Relaxed structures from a DFT study of HNMe2 adsorbed on bare Ag(111)

They can include metastable forms and reference structures, such as a clean host or a free molecule. Learned potentials proposed many of the starting structures, and made any amorphous part.

A slab (Ag64C2H7N), relaxed in r2SCAN+rVV10 with the first 32 atoms held:
74
Lattice="11.5303 0 0 -5.7651 9.9855 0 0 0 28" pbc="T T F"
Ag 0 1.664 5
Ag 2.883 1.664 5
Ag 5.765 1.664 5
Ag 8.648 1.664 5
Ag -1.441 4.161 5
Ag 1.441 4.161 5
Ag 4.324 4.161 5
Ag 7.206 4.161 5
Ag -2.883 6.657 5
Ag 0 6.657 5
Ag 2.883 6.657 5
Ag 5.765 6.657 5
Ag -4.324 9.153 5
Ag -1.441 9.153 5
Ag 1.441 9.153 5
Ag 4.324 9.153 5
Ag 1.441 0.832 7.354
Ag 4.324 0.832 7.354
Ag 7.206 0.832 7.354
Ag 10.089 0.832 7.354
Ag 0 3.329 7.354
Ag 2.883 3.329 7.354
Ag 5.765 3.329 7.354
Ag 8.648 3.329 7.354
Ag -1.441 5.825 7.354
Ag 1.441 5.825 7.354
Ag 4.324 5.825 7.354
Ag 7.206 5.825 7.354
Ag -2.883 8.321 7.354
Ag 0 8.321 7.354
Ag 2.883 8.321 7.354
Ag 5.765 8.321 7.354
Ag 2.861 0.014 9.684
Ag 5.746 0.014 9.683
Ag 8.624 0.013 9.69
Ag 11.503 0.014 9.681
Ag 1.417 2.51 9.69
Ag 4.301 2.511 9.692
Ag 7.185 2.507 9.684
Ag 10.064 2.508 9.681
Ag -0.021 5.006 9.683
Ag 2.859 5.007 9.691
Ag 5.74 5.006 9.685
Ag 8.624 5.021 9.712
Ag -1.477 7.496 9.711
Ag 1.42 7.505 9.683
Ag 4.3 7.505 9.684
Ag 7.196 7.494 9.713
Ag -0.027 1.679 12.038
Ag 2.856 1.683 12.036
Ag 5.74 1.678 12.038
Ag 8.623 1.677 12.032
Ag -1.45 4.157 12.008
Ag 1.419 4.174 12.037
Ag 4.294 4.175 12.039
Ag 7.166 4.159 12.01
Ag -0.002 6.67 12.013
Ag 2.858 6.673 12.04
Ag 5.72 6.668 12.02
Ag -4.359 9.191 12.006
Ag -1.456 9.187 12.012
Ag 1.418 9.168 12.037
Ag 4.296 9.169 12.032
Ag -2.909 6.671 12.112
N -2.766 6.7 14.517
H -1.774 6.888 14.634
H -2.434 4.634 14.711
H -3.212 8.743 14.705
H 7.415 5.147 14.902
H 6.941 7.652 14.903
C -3.079 5.408 15.132
C -3.53 7.789 15.13
H -2.955 5.429 16.222
H -3.404 7.819 16.22

A slab (Ag64C2H7N), relaxed in r2SCAN+rVV10 with the first 32 atoms held:
74
Lattice="11.5303 0 0 -5.7651 9.9855 0 0 0 28" pbc="T T F"
Ag 0 1.664 5
Ag 2.883 1.664 5
Ag 5.765 1.664 5
Ag 8.648 1.664 5
Ag -1.441 4.161 5
Ag 1.441 4.161 5
Ag 4.324 4.161 5
Ag 7.206 4.161 5
Ag -2.883 6.657 5
Ag 0 6.657 5
Ag 2.883 6.657 5
Ag 5.765 6.657 5
Ag -4.324 9.153 5
Ag -1.441 9.153 5
Ag 1.441 9.153 5
Ag 4.324 9.153 5
Ag 1.441 0.832 7.354
Ag 4.324 0.832 7.354
Ag 7.206 0.832 7.354
Ag 10.089 0.832 7.354
Ag 0 3.329 7.354
Ag 2.883 3.329 7.354
Ag 5.765 3.329 7.354
Ag 8.648 3.329 7.354
Ag -1.441 5.825 7.354
Ag 1.441 5.825 7.354
Ag 4.324 5.825 7.354
Ag 7.206 5.825 7.354
Ag -2.883 8.321 7.354
Ag 0 8.321 7.354
Ag 2.883 8.321 7.354
Ag 5.765 8.321 7.354
Ag 2.858 0.01 9.681
Ag 5.741 0.013 9.691
Ag 8.624 0.013 9.693
Ag 11.508 0.01 9.685
Ag 1.416 2.526 9.714
Ag 4.301 2.509 9.684
Ag 7.183 2.51 9.69
Ag 10.066 2.508 9.685
Ag -0.011 5 9.71
Ag 2.846 5 9.711
Ag 5.743 5.009 9.681
Ag 8.622 5.009 9.681
Ag -1.468 7.502 9.682
Ag 1.419 7.504 9.684
Ag 4.304 7.504 9.684
Ag 7.182 7.503 9.691
Ag -0.037 1.663 12.02
Ag 2.868 1.657 12.008
Ag 5.743 1.677 12.033
Ag 8.618 1.677 12.037
Ag -1.492 4.17 12.005
Ag 4.322 4.177 12.009
Ag 7.18 4.176 12.038
Ag -2.91 6.673 12.031
Ag -0.033 6.694 12.012
Ag 2.865 6.69 12.015
Ag 5.74 6.672 12.037
Ag -4.349 9.166 12.036
Ag -1.468 9.167 12.038
Ag 1.415 9.171 12.04
Ag 4.299 9.168 12.039
Ag 1.414 4.172 12.111
N 1.463 4.301 14.515
H 1.86 5.228 14.634
H 3.363 3.426 14.708
H -0.485 5.066 14.702
H 2.002 2.313 14.895
H -0.343 3.315 14.903
C 2.361 3.319 15.128
C 0.132 4.273 15.128
H 2.411 3.429 16.219
H 0.177 4.395 16.218

A slab (Ag64C2H7N), relaxed in r2SCAN+rVV10 with the first 32 atoms held:
74
Lattice="11.5303 0 0 -5.7651 9.9855 0 0 0 28" pbc="T T F"
Ag 0 1.664 5
Ag 2.883 1.664 5
Ag 5.765 1.664 5
Ag 8.648 1.664 5
Ag -1.441 4.161 5
Ag 1.441 4.161 5
Ag 4.324 4.161 5
Ag 7.206 4.161 5
Ag -2.883 6.657 5
Ag 0 6.657 5
Ag 2.883 6.657 5
Ag 5.765 6.657 5
Ag -4.324 9.153 5
Ag -1.441 9.153 5
Ag 1.441 9.153 5
Ag 4.324 9.153 5
Ag 1.441 0.832 7.354
Ag 4.324 0.832 7.354
Ag 7.206 0.832 7.354
Ag 10.089 0.832 7.354
Ag 0 3.329 7.354
Ag 2.883 3.329 7.354
Ag 5.765 3.329 7.354
Ag 8.648 3.329 7.354
Ag -1.441 5.825 7.354
Ag 1.441 5.825 7.354
Ag 4.324 5.825 7.354
Ag 7.206 5.825 7.354
Ag -2.883 8.321 7.354
Ag 0 8.321 7.354
Ag 2.883 8.321 7.354
Ag 5.765 8.321 7.354
Ag 2.871 0.006 9.71
Ag 5.727 0.007 9.714
Ag 8.627 0.016 9.682
Ag 11.506 0.016 9.682
Ag 1.414 2.51 9.681
Ag 4.303 2.511 9.685
Ag 7.187 2.511 9.685
Ag 10.065 2.51 9.691
Ag -0.025 5.003 9.681
Ag 2.859 5.006 9.69
Ag 5.742 5.007 9.693
Ag 8.625 5.003 9.684
Ag -1.466 7.517 9.71
Ag 1.419 7.503 9.684
Ag 4.301 7.503 9.691
Ag 7.183 7.502 9.685
Ag -0.027 1.68 12.031
Ag 2.849 1.703 12.005
Ag 5.749 1.696 12.019
Ag 8.625 1.68 12.036
Ag -1.466 4.174 12.037
Ag 1.415 4.176 12.038
Ag 4.298 4.18 12.037
Ag 7.182 4.175 12.039
Ag -2.92 6.656 12.015
Ag -0.015 6.651 12.008
Ag 2.861 6.67 12.033
Ag 5.737 6.671 12.04
Ag -4.372 9.163 12.013
Ag 1.44 9.17 12.009
Ag 4.299 9.17 12.038
Ag -1.463 9.171 12.111
N -1.554 9.066 14.515
H -2.213 8.302 14.633
H 2.667 0.491 14.707
H 0.067 7.743 14.705
H 4.302 1.136 14.9
H 0.467 9.454 14.896
C 3.653 0.288 15.129
C -0.277 8.689 15.127
H 3.568 0.194 16.22
H -0.355 8.592 16.217

A slab (Ag64C2H7N), relaxed in r2SCAN+rVV10 with the first 32 atoms held:
74
Lattice="11.5303 0 0 -5.7651 9.9855 0 0 0 28" pbc="T T F"
Ag 0 1.664 5
Ag 2.883 1.664 5
Ag 5.765 1.664 5
Ag 8.648 1.664 5
Ag -1.441 4.161 5
Ag 1.441 4.161 5
Ag 4.324 4.161 5
Ag 7.206 4.161 5
Ag -2.883 6.657 5
Ag 0 6.657 5
Ag 2.883 6.657 5
Ag 5.765 6.657 5
Ag -4.324 9.153 5
Ag -1.441 9.153 5
Ag 1.441 9.153 5
Ag 4.324 9.153 5
Ag 1.441 0.832 7.354
Ag 4.324 0.832 7.354
Ag 7.206 0.832 7.354
Ag 10.089 0.832 7.354
Ag 0 3.329 7.354
Ag 2.883 3.329 7.354
Ag 5.765 3.329 7.354
Ag 8.648 3.329 7.354
Ag -1.441 5.825 7.354
Ag 1.441 5.825 7.354
Ag 4.324 5.825 7.354
Ag 7.206 5.825 7.354
Ag -2.883 8.321 7.354
Ag 0 8.321 7.354
Ag 2.883 8.321 7.354
Ag 5.765 8.321 7.354
Ag 2.858 0.016 9.689
Ag 5.742 0.014 9.692
Ag 8.625 0.015 9.692
Ag 11.508 0.015 9.69
Ag 1.418 2.508 9.689
Ag 4.3 2.51 9.688
Ag 7.183 2.511 9.691
Ag 10.066 2.511 9.691
Ag -0.024 5.002 9.684
Ag 2.859 5.007 9.692
Ag 5.742 5.006 9.691
Ag 8.624 5.007 9.693
Ag -1.468 7.505 9.684
Ag 1.419 7.504 9.694
Ag 4.301 7.503 9.692
Ag 7.184 7.503 9.69
Ag -0.024 1.68 12.035
Ag 2.858 1.68 12.034
Ag 5.738 1.683 12.032
Ag 8.623 1.684 12.032
Ag -1.467 4.176 12.039
Ag 1.413 4.173 12.028
Ag 4.3 4.173 12.032
Ag 7.181 4.176 12.035
Ag -2.909 6.673 12.039
Ag -0.04 6.665 12.007
Ag 2.864 6.672 12.031
Ag 5.745 6.672 12.032
Ag -4.348 9.169 12.036
Ag -1.472 9.168 12.027
Ag 1.42 9.175 12.032
Ag 4.304 9.172 12.03
H 2.543 6.705 14.4
H 1.269 8.836 14.397
H 0.031 6.65 14.655
H 1.848 5.312 15.27
C 1.951 6.397 15.298
C 0.716 8.463 15.294
H -0.289 8.886 15.264
N 0.656 7.025 15.365
H 2.543 6.675 16.173
H 1.24 8.855 16.169

A slab (Ag64C2H7N), relaxed in rev-vdW-DF2 with the first 32 atoms held:
74
Lattice="11.6167 0 0 -5.8084 10.0604 0 0 0 28.21" pbc="T T F"
Ag 0 1.676 5.037
Ag 2.905 1.676 5.037
Ag 5.808 1.676 5.037
Ag 8.713 1.676 5.037
Ag -1.452 4.192 5.037
Ag 1.452 4.192 5.037
Ag 4.356 4.192 5.037
Ag 7.26 4.192 5.037
Ag -2.905 6.707 5.037
Ag 0 6.707 5.037
Ag 2.905 6.707 5.037
Ag 5.808 6.707 5.037
Ag -4.356 9.222 5.037
Ag -1.452 9.222 5.037
Ag 1.452 9.222 5.037
Ag 4.356 9.222 5.037
Ag 1.452 0.838 7.409
Ag 4.356 0.838 7.409
Ag 7.26 0.838 7.409
Ag 10.165 0.838 7.409
Ag 0 3.354 7.409
Ag 2.905 3.354 7.409
Ag 5.808 3.354 7.409
Ag 8.713 3.354 7.409
Ag -1.452 5.869 7.409
Ag 1.452 5.869 7.409
Ag 4.356 5.869 7.409
Ag 7.26 5.869 7.409
Ag -2.905 8.383 7.409
Ag 0 8.383 7.409
Ag 2.905 8.383 7.409
Ag 5.808 8.383 7.409
Ag 2.88 0.01 9.753
Ag 5.785 0.012 9.763
Ag 8.69 0.013 9.765
Ag 11.595 0.01 9.758
Ag 1.427 2.546 9.789
Ag 4.335 2.527 9.755
Ag 7.238 2.529 9.762
Ag 10.142 2.525 9.756
Ag -0.008 5.036 9.784
Ag 2.867 5.037 9.785
Ag 5.788 5.046 9.753
Ag 8.688 5.046 9.753
Ag -1.478 7.558 9.754
Ag 1.431 7.559 9.756
Ag 4.337 7.559 9.756
Ag 7.237 7.559 9.764
Ag -0.035 1.676 12.113
Ag 2.89 1.669 12.098
Ag 5.787 1.688 12.125
Ag 8.684 1.689 12.129
Ag -1.5 4.201 12.093
Ag 4.355 4.206 12.097
Ag 7.236 4.207 12.129
Ag -2.93 6.721 12.123
Ag -0.031 6.743 12.102
Ag 2.888 6.74 12.106
Ag 5.785 6.721 12.129
Ag -4.381 9.233 12.128
Ag -1.478 9.235 12.129
Ag 1.427 9.239 12.132
Ag 4.333 9.236 12.13
Ag 1.427 4.2 12.222
N 1.499 4.377 14.651
H 1.858 5.334 14.724
H 3.454 3.605 14.845
H -0.485 5.071 14.846
H 2.145 2.422 15.088
H -0.265 3.322 15.103
C 2.457 3.459 15.283
C 0.176 4.312 15.288
H 2.514 3.611 16.377
H 0.236 4.474 16.381

A slab (Ag64C2H7N), relaxed in vdW-DF2 with the first 32 atoms held:
74
Lattice="12.2405 0 0 -6.1203 10.6006 0 0 0 29.7248" pbc="T T F"
Ag 0 1.767 5.308
Ag 3.061 1.767 5.308
Ag 6.12 1.767 5.308
Ag 9.181 1.767 5.308
Ag -1.53 4.417 5.308
Ag 1.53 4.417 5.308
Ag 4.59 4.417 5.308
Ag 7.65 4.417 5.308
Ag -3.061 7.067 5.308
Ag 0 7.067 5.308
Ag 3.061 7.067 5.308
Ag 6.12 7.067 5.308
Ag -4.59 9.717 5.308
Ag -1.53 9.717 5.308
Ag 1.53 9.717 5.308
Ag 4.59 9.717 5.308
Ag 1.53 0.883 7.807
Ag 4.59 0.883 7.807
Ag 7.65 0.883 7.807
Ag 10.71 0.883 7.807
Ag 0 3.534 7.807
Ag 3.061 3.534 7.807
Ag 6.12 3.534 7.807
Ag 9.181 3.534 7.807
Ag -1.53 6.184 7.807
Ag 1.53 6.184 7.807
Ag 4.59 6.184 7.807
Ag 7.65 6.184 7.807
Ag -3.061 8.834 7.807
Ag 0 8.834 7.807
Ag 3.061 8.834 7.807
Ag 6.12 8.834 7.807
Ag 3.05 0 10.278
Ag 6.111 0.004 10.292
Ag 9.171 0.004 10.293
Ag 12.234 0 10.283
Ag 1.52 2.675 10.327
Ag 4.583 2.652 10.28
Ag 7.641 2.655 10.29
Ag 10.701 2.651 10.281
Ag 0.008 5.297 10.321
Ag 3.034 5.298 10.324
Ag 6.115 5.309 10.276
Ag 9.167 5.311 10.275
Ag -1.543 7.955 10.279
Ag 1.523 7.958 10.282
Ag 4.586 7.956 10.283
Ag 7.641 7.957 10.295
Ag -0.02 1.747 12.782
Ag 3.069 1.738 12.769
Ag 6.118 1.766 12.805
Ag 9.169 1.767 12.806
Ag -1.572 4.418 12.754
Ag 4.621 4.42 12.759
Ag 7.645 4.421 12.808
Ag -3.067 7.071 12.804
Ag -0.016 7.099 12.772
Ag 3.065 7.095 12.779
Ag 6.118 7.07 12.807
Ag -4.595 9.714 12.807
Ag -1.536 9.718 12.809
Ag 1.523 9.725 12.809
Ag 4.586 9.72 12.803
Ag 1.524 4.408 12.898
N 1.561 4.571 15.476
H 1.732 5.572 15.565
H 3.63 4.172 15.666
H -0.525 4.863 15.674
H 2.577 2.769 15.9
H 0.022 3.199 15.925
C 2.69 3.836 16.104
C 0.26 4.247 16.115
H 2.725 3.984 17.191
H 0.281 4.411 17.2
